Simulation summary

Crystal; Space group; System; Method; Result
CdNaRbSe2; I-4m2, no. 119; -; SevenNet-0+D3(BJ) (machine-learned potential); lowest zone-centre optic mode frequency (negative when imaginary) 44.01 cm-1
HfS5SeZr2; P3m1, no. 156; -; r2SCAN+D3(BJ); lowest zone-centre optic mode frequency (negative when imaginary) 21.23 cm-1
chalcopyrite CdSnAs2; I-42d; -; DFT (LDA); lowest zone-centre optic mode frequency (negative when imaginary) 43.81 cm-1
Ag3NbS4; P-43m, no. 215; -; DFT-PBEsol; "lowest zone-centre optic mode frequency (negative when imaginary) 50.68 cm-1; average high-frequency dielectric constant 5.346; polarization-averaged long-wavelength refractive index 2.312; linear birefringence (e-ray index minus o-ray index) 0.000"
Cd2HgS4Zn; P3m1, no. 156; -; DFT-r2SCAN; lowest zone-centre optic mode frequency (negative when imaginary) 23.89 cm-1
B2Cl3I3; Pm; at 4.5 GPa; rVV10; lowest zone-centre optic mode frequency (negative when imaginary) 43.74 cm-1
SnSiO4; I-4; -; DFT-r2SCAN; lowest zone-centre optic mode frequency (negative when imaginary) 120.9 cm-1
Cl6CsIn2Rb; Cm, no. 8; -; DFT-PBEsol; "lowest zone-centre optic mode frequency (negative when imaginary) 35.10 cm-1; average high-frequency dielectric constant 2.784; polarization-averaged long-wavelength refractive index 1.668"
Ru3Ti; P63/mmc, no. 194; -; MACE-MPA-0 (machine-learned potential); lowest zone-centre optic mode frequency (negative when imaginary) 50.45 cm-1
AlF6Ni; C2/m, no. 12; constrained to the PtAlF6 lattice; r2SCAN+rVV10; lowest zone-centre optic mode frequency (negative when imaginary) 148.8 cm-1
WZ InP; -; (11-20) biaxial strain, ε = -1.6%; DFT-PBEsol; lowest zone-centre optic mode frequency (negative when imaginary) 46.60 cm-1
MoNb2Ta; Cmm2, no. 35; -; DFT-PBEsol; "lowest zone-centre optic mode frequency (negative when imaginary) 89.88 cm-1; λep 0.608; electronic mean free path ℓ at room temperature 5.523 nm"
GeInSbTe4; R3m, no. 160; -; r2SCAN+rVV10; lowest zone-centre optic mode frequency (negative when imaginary) 16.75 cm-1
C7Ge5Ti2; R3m, no. 160; (0001) biaxial strain, ε = -1.2%; DFT-PBEsol; "lowest zone-centre optic mode frequency (negative when imaginary) 48.05 cm-1; average high-frequency dielectric constant 11.11; polarization-averaged long-wavelength refractive index 3.333"
HfSe2Te2Ti; P2/m, no. 10; -; rVV10; lowest zone-centre optic mode frequency (negative when imaginary) -91.57 cm-1
NiCuSn4; P4/mmm; -; HSE12s; lowest zone-centre optic mode frequency (negative when imaginary) 63.66 cm-1
MoNbSi; P-62m, no. 189; -; DFT-HSE06; lowest zone-centre optic mode frequency (negative when imaginary) 130.6 cm-1
AlGaIn2Se4; I-42m, no. 121; constrained to the In2AlGaTe4 lattice; DFT (LDA); lowest zone-centre optic mode frequency (negative when imaginary) -45.77 cm-1
As2CsK2RbZn; R3m, no. 160; -; PET-OMat-S (machine-learned potential); lowest zone-centre optic mode frequency (negative when imaginary) 28.43 cm-1
FeNi10Pt; C2/m, no. 12; ε_[010] = -0.8%, uniaxial; EAM (force field); lowest zone-centre optic mode frequency (negative when imaginary) 85.07 cm-1
As2Se3; C2/m, no. 12; ε_[010] = -1.5%, uniaxial; MACE-MPA-0+D3(BJ) (machine-learned potential); lowest zone-centre optic mode frequency (negative when imaginary) 45.71 cm-1
CoRuTa; P63/mmc, no. 194; -; MACE-MPA-0 (machine-learned potential); lowest zone-centre optic mode frequency (negative when imaginary) 86.15 cm-1
Cr4GaPdS8; F-43m, no. 216; -; PET-OMat-S (machine-learned potential); lowest zone-centre optic mode frequency (negative when imaginary) -69.04 cm-1
BaRbSb; P4/nmm, no. 129; -; DFT-PBEsol; lowest zone-centre optic mode frequency (negative when imaginary) 42.59 cm-1